First-principles data

Within r2SCAN+rVV10, 4H-SiC (P63mc) is found to have an electron density-of-states effective mass of 0.76 m_0, a density of states effective mass of holes m$_{dh}$ of 2.30 m_0, a minimum energy separation to the next conduction band for states near the CBM of 0.11 eV, a smallest principal value of the conduction-band effective mass tensor of 0.34 m_0, an electron effective mass in the heaviest direction of 0.38 m_0 and a magnitude of the exchange splitting of the conduction band edge of 0.00 eV. Measurements on SiC (P63mc) find an electron mass of 0.4 m_e (4H, per valley with 3 valleys, used for Richardson constant on (0001)).

Within r2SCAN meta-GGA, ZrNbRu2 (Fm-3m) is found to have a formation energy of -0.45 eV atom⁻¹.

A neutral nickel vacancy (V$_{\mathrm{Ni}}$) in AlLiNiPt$_{2}$Sn$_{2}$Zr$_{3}$ (Imm2) was studied in DFT (PBEsol), where its total magnetic moment change ΔM upon vacancy formation equals 0.00 μ_B.

Within r2SCAN meta-GGA, BiLa$_{3}$Ni (Pnma) (remark: the magnetic order is undecided) is found to have a highest magnetic moment on any atom of 0.08 μ_B, a magnetization of 0.07 T and an abs((N_↑ − N_↓)/(N_↑ + N_↓)) at E$_{F}$ of 13 %.

The (001) surface plane of As$_{10}$In$_{4}$Pr$_{13}$ (Immm) was studied in r2SCAN meta-GGA, where its adsorption energy of the undissociated H$_{2}$ molecule with the r²SCAN meta-GGA equals -0.09 eV.

The (110) surface plane of CrO$_{33}$Ta$_{12}$ (C2) (spin polarisation off) was studied in r2SCAN meta-GGA, where its surface energy σ equals 1.06 J m⁻².

HgInLiS$_{2}$Se$_{2}$Zn (P1) was studied in r2SCAN+rVV10, where its rigidity modulus equals 19 GPa and its modulus of elasticity in tension equals 50 GPa.

The (100) surface plane of Al$_{14}$V (P4$_{2}$/mnm) was studied in r2SCAN meta-GGA, where its work function φ equals 4.03 eV.

Cs8TaMo3O16 (P-1) was studied in r2SCAN+U, where its mean atomic volume equals 23.6 Å³/atom.

The (0001) surface plane of AlPdTe$_{2}$ (R$\bar{3}$m) was studied in r2SCAN+rVV10, where its work function φ equals 5.04 eV.

CoIrSc$_{4}$ (F$\bar{4}$3m) was studied in r2SCAN meta-GGA (remark: the magnetic order is undecided), where its highest magnetic moment on any atom equals 0.94 μ_B, its magnetization equals 0.04 T, its abs((N_↑ − N_↓)/(N_↑ + N_↓)) at E$_{F}$ equals 8 % and its lowest energy among non-FM spin configurations, referenced to FM equals 1 meV per magnetic atom.

The (101) surface plane of AcBa$_{2}$F$_{5}$S (P4/nmm) was studied in r2SCAN meta-GGA, where its surface energy σ equals 0.55 J m⁻².

Ga$_{2}$GeS$_{4}$Se$_{4}$Zn$_{3}$ (P$\bar{4}$) was studied in r2SCAN+rVV10, where its rigidity modulus equals 30 GPa and its modulus of elasticity in tension equals 75 GPa.

Within r2SCAN meta-GGA, the (11$\bar{1}$) surface plane of CuGaSTe (Cc) is found to have a surface energy σ of 0.42 J m⁻².

Within r2SCAN meta-GGA, Ag$_{3}$Cd$_{2}$In$_{13}$Ni$_{6}$ (P3m1) is found to have a formation energy of -0.13 eV atom⁻¹.

AlB$_{6}$Fe$_{7}$ (Pmma) (element: Al) was studied in r2SCAN meta-GGA, where its V$_{zz}$(Al) equals -1.25 10²¹ V/m², its field-gradient asymmetry (V$_{xx}$ − V$_{yy}$)/V$_{zz}$ at the Al nucleus equals 0.37, its ²⁷Al QCC equals 4.42 MHz and its highest nuclear quadrupole resonance frequency of ²⁷Al equals 1.29 MHz.